Simulation summary

Within r2SCAN, Sn5C3Ge2 (I-4m2, tetragonal) (at 3 GPa) is found to have a density of states within about 0.2 eV of the Fermi level of 0.112 states/eV per atom.
vanadium niobium oxide (VNbO4) (Cmmm, orthorhombic) was studied in LAK (remark: doubtful: the cells may be in different spin or electronic states, so their differences needn't come from the stated change), where its density of states within about 0.2 eV of the Fermi level equals 0.115 states/eV per atom and its spin polarisation near the Fermi level equals 86.92 %.
PbSi3C2Ge2 (P3m1) (at 12 GPa) was studied in PBE, where its density of states within about 0.2 eV of the Fermi level equals 0.179 states/eV per atom.
Within LDA, L12 MgAg3 (Pm-3m) (+1% biaxial strain in the (001) plane) is found to have a density of states within about 0.2 eV of the Fermi level of 0.288 states/eV per atom and a mean Fermi velocity of 12.32 10⁵ m/s.
Within r2SCAN, MoGeC2 (P3m1, trigonal) (+4.5% uniaxial strain along [0001], other dimensions held) is found to have a density of states within about 0.2 eV of the Fermi level of 0.436 states/eV per atom.
Within r2SCAN, aluminum (Al) (Fm-3m, cubic) (at 3 GPa) is found to have a density of states within about 0.2 eV of the Fermi level of 0.336 states/eV per atom, a mean Fermi velocity of 15.46 10⁵ m/s and a melting point of 1304 K. In experiments on Al (Fm-3m) at ambient pressure, the melting point is 933.47 K (freezing point).
Within vdW-DF-cx, intermetallic CoCu (I4_1/amd, tetragonal) is found to have a density of states within about 0.2 eV of the Fermi level of 0.993 states/eV per atom, a mean Fermi velocity of 2.848 10⁵ m/s, a spin polarisation near the Fermi level of -66.81 % and a largest spin moment on one atom of 1.592 μB.
Within PBEsol, tungsten diphosphide (WP2) (C2/m, monoclinic) (+1.6% uniaxial strain along [010]) is found to have a density of states within about 0.2 eV of the Fermi level of 0.288 states/eV per atom, an energy relative to the unstrained cell of 3.251 meV/atom and a uniaxial stress, positive in tension of 4.483 GPa.
Within PBEsol, ruthenium palladium nickel silicide (RuPdNi2Si4) (Pm, monoclinic) is found to have a density of states within about 0.2 eV of the Fermi level of 0.250 states/eV per atom.
tin platinum selenide (SnPtSe4) (P-3m1, trigonal) (-0.5% biaxial strain in the (0001) plane) was studied in rVV10, where its density of states within about 0.2 eV of the Fermi level equals 0.176 states/eV per atom, its energy relative to the unstrained cell equals 0.411 meV/atom and its mean in-plane stress, positive in tension equals -0.584 GPa.
Na4AgTl3 (P-4m2) was studied in PBEsol (remark: doubtful), where its density of states within about 0.2 eV of the Fermi level equals 0.361 states/eV per atom.
tungsten molybdenum sulfide (WMoS6) (Amm2, orthorhombic) (+1.5% biaxial strain in the (001) plane) was studied in GFN1-xTB (tight binding) (remark: doubtful: it relaxed to a cell whose proportions differ from the given one's by over 8%), where its density of states within about 0.2 eV of the Fermi level equals 0.166 states/eV per atom, its energy relative to the unstrained cell equals 5.155 meV/atom and its mean in-plane stress, positive in tension equals 2.437 GPa.
Within PBE, B2 ZrCu (-1% uniaxial strain along [110]) is found to have a density of states within about 0.2 eV of the Fermi level of 1.326 states/eV per atom and a mean Fermi velocity of 3.053 10⁵ m/s.
intermetallic PdAu2In3 (R3m, rhombohedral) (at 8 GPa) was studied in PBE, where its density of states within about 0.2 eV of the Fermi level equals 0.379 states/eV per atom.
Within r2SCAN, intermetallic FeCoPtNi (Pmmm, orthorhombic) (+1.5% biaxial strain in the (001) plane) is found to have a density of states within about 0.2 eV of the Fermi level of 0.522 states/eV per atom, a mean Fermi velocity of 4.256 10⁵ m/s, a spin polarisation near the Fermi level of -38.68 % and a largest spin moment on one atom of 3.212 μB.
Within PBEsol, intermetallic RuCu (Pm-3m, cubic) (on the lattice of RuAl) is found to have a density of states within about 0.2 eV of the Fermi level of 1.301 states/eV per atom, a mean Fermi velocity of 3.677 10⁵ m/s, a shear modulus (Hill average) of 55.03 GPa, a Young's modulus (Hill average) of 150.0 GPa, an elastic constant C11 of 191.2 GPa and an elastic constant C12 of 178.2 GPa.